{"formula": "Al2 Cr1 Mn1 (110) surface", "sg": "P4mm", "case": "d_slab = 8.2 Å", "xc": "DFT (r2SCAN)", "density of states within about 0.2 eV of the Fermi level [states/eV per atom]": 0.484}
{"formula": "RuRh2NiAl4", "sg": "P4mm", "case": "(110) surface, 4.2 Å film", "xc": "hybrid DFT (HSE06)", "density of states within about 0.2 eV of the Fermi level [states/eV per atom]": 0.421}
{"formula": "U2SbN2", "sg": "P-3m1", "xc": "DFT (PBEsol)", "density of states within about 0.2 eV of the Fermi level [states/eV per atom]": 1.726, "spin polarisation near the Fermi level [%]": 74.46, "largest spin moment on one atom [μB]": 1.090}
{"formula": "Au3 In5 Sb1 (100) surface", "sg": "Imm2", "case": "d_slab = 9.3 Å", "xc": "DFT (r2SCAN)", "density of states within about 0.2 eV of the Fermi level [states/eV per atom]": 0.389}
{"formula": "Cu2 Nb1 (100) surface", "sg": "I4/mmm", "case": "d_slab = 8.1 Å", "xc": "DFT (PBEsol)", "density of states within about 0.2 eV of the Fermi level [states/eV per atom]": 0.780}
{"formula": "RhAs", "sg": "Pnma", "case": "(100) surface, 8.4 Å film", "xc": "DFT (LDA)", "density of states within about 0.2 eV of the Fermi level [states/eV per atom]": 0.654}
{"formula": "Fe3 Si1 Zr2 (10-10) surface", "sg": "P6_3/mmc", "case": "d_slab = 4.3 Å", "xc": "r2SCAN+rVV10", "density of states within about 0.2 eV of the Fermi level [states/eV per atom]": 0.983, "spin polarisation near the Fermi level [%]": -22.81, "largest spin moment on one atom [μB]": 2.757}
{"formula": "La2Pt3NiIn2", "sg": "P3m1", "xc": "optB88-vdW", "density of states within about 0.2 eV of the Fermi level [states/eV per atom]": 0.502}
{"formula": "Ag3 Au2", "sg": "R-3m", "xc": "SCAN+rVV10", "density of states within about 0.2 eV of the Fermi level [states/eV per atom]": 0.259}
{"formula": "Cu1 Hf1 Pd1", "case": "film, in (110) orientation,, about 7 Å thick, with manganese in place of the outermost copper", "xc": "DFT (r2SCAN)", "density of states within about 0.2 eV of the Fermi level [states/eV per atom]": 0.651, "spin polarisation near the Fermi level [%]": -26.84, "largest spin moment on one atom [μB]": 4.083}
{"formula": "Ag2 Al2 Co1", "sg": "R3m", "xc": "DFT (r2SCAN)", "density of states within about 0.2 eV of the Fermi level [states/eV per atom]": 0.315, "spin polarisation near the Fermi level [%]": -6.38, "largest spin moment on one atom [μB]": 1.704}
{"formula": "VMo4", "sg": "C2/m", "case": "(001) surface, 10.7 Å film", "xc": "r2SCAN+SOC", "density of states within about 0.2 eV of the Fermi level [states/eV per atom]": 0.718}
{"formula": "Ag2 Au6 Zn3 (100) surface", "sg": "C2/m", "case": "d_slab = 9.2 Å", "xc": "optB88-vdW", "remark": "doubtful", "density of states within about 0.2 eV of the Fermi level [states/eV per atom]": 0.353}
{"formula": "Mg2PdSn2", "sg": "I41/amd", "case": "(001) surface, 9.8 Å film", "xc": "sX-LDA", "remark": "doubtful", "density of states within about 0.2 eV of the Fermi level [states/eV per atom]": 0.376}
{"formula": "Co1 Cu4 Ni5", "sg": "P4/mmm", "xc": "DFT (PBEsol)", "density of states within about 0.2 eV of the Fermi level [states/eV per atom]": 1.098, "spin polarisation near the Fermi level [%]": -27.64, "shear modulus (Hill average) [GPa]": 83.39, "Young's modulus (Hill average) [GPa]": 220.4, "elastic constant C11 [GPa]": 345.2, "elastic constant C12 [GPa]": 98.44}
{"formula": "RuCu2Al3", "sg": "P4/mmm", "case": "(110) surface, 12.8 Å film", "xc": "HSE12s", "density of states within about 0.2 eV of the Fermi level [states/eV per atom]": 0.252}